{"compound": "amorphous InGaZnO4 of low density (4.75 g/cm³)", "system": "In atom (bonded to 5 O; to 6 O without the defect; 2.45 Å from the defect) at an O vacancy (charge 0; the missing O was bonded to 2 In and 1 Zn; nearest metals Zn at 1.6 Å, In at 1.9 Å, In at 2.5 Å, Ga at 3.0 Å and Ga at 3.5 Å)", "method": "r²SCAN", "remark": "not checked against measurements; a learned potential made the glass; with the core hole its sign may differ", "In 1s binding energy shift in the initial-state approximation, relative to the In mean in the pristine film [eV]": 0.09, "initial-state In 1s core-level shift (CLS) from the same atom's binding energy in the pristine structure [eV]": 0.36}
{"compound": "amorphous indium gallium zinc oxide with an atomic ratio of In:Ga:Zn = 10:1:1", "system": "In atom (bonded to 5 O; to 6 O without the defect; 2.30 Å from the defect) at an O vacancy (charge 0; the missing O was bonded to 4 In; nearest metals In at 1.9 Å, In at 2.1 Å, In at 2.3 Å, In at 2.3 Å and In at 3.4 Å)", "method": "r²SCAN", "remark": "not checked against measurements; a learned potential made the glass; with the core hole its sign may differ", "In 1s binding energy shift in the initial-state approximation, relative to the In mean in the pristine film [eV]": 0.26, "initial-state In 1s core-level shift (CLS) from the same atom's binding energy in the pristine structure [eV]": 0.32}
{"compound": "amorphous indium gallium zinc oxide with an atomic ratio of In:Ga:Zn = 3:1:2", "system": "In atom (with a share of the trapped electrons; neighbours O at 2.14, 2.18 and 2.28 Å; nearest metal Zn at 2.88 Å; 1.65 Å from the defect) at an O vacancy (charge 0; the missing O was bonded to 1 In and 3 Zn; nearest metals In at 1.7 Å, Zn at 2.0 Å, Zn at 2.3 Å, Zn at 2.5 Å and Zn at 3.4 Å)", "method": "r²SCAN", "remark": "not checked against measurements; a learned potential made the glass; it may ionize in a larger cell; with the core hole its sign may differ", "In 1s binding energy shift in the initial-state approximation, relative to the In mean in the pristine film [eV]": 0.35, "initial-state In 1s core-level shift (CLS) from the same atom's binding energy in the pristine structure [eV]": 0.35}
{"compound": "amorphous indium gallium zinc oxide with an atomic ratio of In:Ga:Zn = 3:2:1", "system": "In atom (with a share of the trapped electrons; neighbours O at 2.21, 2.24, 2.27, 2.37, 2.39 and 2.41 Å; nearest metal In at 2.86 Å; 3.55 Å from the defect) at an O vacancy holding one H (charge -1; as H on metal; the missing O was bonded to 2 In and 1 Zn; nearest metals In at 2.0 Å, Zn at 2.3 Å, In at 2.5 Å, Ga at 2.8 Å and Ga at 3.4 Å)", "method": "r²SCAN", "remark": "not checked against measurements; a learned potential made the glass; it may ionize in a larger cell; metals trap two of the electrons, and in HSE06 such forms are almost never as stable as charge +1; without the cell's charged background, about 0.2 eV higher per unit of positive charge; with the core hole its sign may differ", "In 1s binding energy shift in the initial-state approximation, relative to the In mean in the pristine film [eV]": 0.43, "initial-state In 1s core-level shift (CLS) from the same atom's binding energy in the pristine structure [eV]": 0.18}
{"compound": "amorphous indium gallium zinc oxide with an atomic ratio of In:Ga:Zn = 2:2:1", "system": "In atom (bonded to 5 O; 3.48 Å from the defect) at interstitial H (charge -1; as H on metal; nearest metals Ga at 1.8 Å, In at 2.0 Å, In at 2.7 Å, In at 3.0 Å and Ga at 3.0 Å)", "method": "r²SCAN", "remark": "not checked against measurements; a learned potential made the glass; usually not the lowest form at this charge; without the cell's charged background, about 0.2 eV higher per unit of positive charge; with the core hole its sign may differ", "In 1s binding energy shift in the initial-state approximation, relative to the In mean in the pristine film [eV]": 0.00, "initial-state In 1s core-level shift (CLS) from the same atom's binding energy in the pristine structure [eV]": 0.07}
{"compound": "amorphous InGaO_x (In/Ga = 3/1)", "system": "In atom (bonded to 6 O; 2.56 Å from the defect) at an O vacancy (charge +2; the missing O was bonded to 4 In and 1 Ga; nearest metals Ga at 2.2 Å, In at 2.2 Å, In at 2.4 Å, In at 2.5 Å and In at 2.6 Å)", "method": "r²SCAN", "remark": "not checked against measurements; a learned potential made the glass; includes a lasting rearrangement of the glass; without the cell's charged background, about 0.2 eV higher per unit of positive charge; with the core hole its sign may differ", "In 1s binding energy shift in the initial-state approximation, relative to the In mean in the pristine film [eV]": 0.28, "initial-state In 1s core-level shift (CLS) from the same atom's binding energy in the pristine structure [eV]": 0.44}
{"compound": "amorphous indium gallium zinc oxide with an atomic ratio of In:Ga:Zn = 5:1:3", "system": "In atom (bonded to 5 O and 1 H; to 6 O without the defect; 2.16 Å from the defect) at an O vacancy holding two H (charge +2; as one H on metal and a hydroxyl; the missing O was bonded to 3 In and 1 Zn; nearest metals In at 2.0 Å, In at 2.5 Å, In at 2.6 Å, Zn at 2.6 Å and In at 3.6 Å)", "method": "r²SCAN", "remark": "not checked against measurements; a learned potential made the glass; without the cell's charged background, about 0.2 eV higher per unit of positive charge; with the core hole its sign may differ", "In 1s binding energy shift in the initial-state approximation, relative to the In mean in the pristine film [eV]": 0.38, "initial-state In 1s core-level shift (CLS) from the same atom's binding energy in the pristine structure [eV]": 0.12}
{"compound": "amorphous indium gallium zinc oxide with an atomic ratio of In:Ga:Zn = 2:1:3", "system": "In atom (bonded to 6 O; 3.12 Å from the defect) at interstitial H (charge +1; as a hydroxyl; nearest metals In at 2.3 Å, Zn at 2.5 Å, In at 2.6 Å, Zn at 3.0 Å and In at 3.1 Å)", "method": "r²SCAN", "remark": "not checked against measurements; a learned potential made the glass; without the cell's charged background, about 0.2 eV higher per unit of positive charge; with the core hole its sign may differ", "In 1s binding energy shift in the initial-state approximation, relative to the In mean in the pristine film [eV]": 0.10, "initial-state In 1s core-level shift (CLS) from the same atom's binding energy in the pristine structure [eV]": 0.07}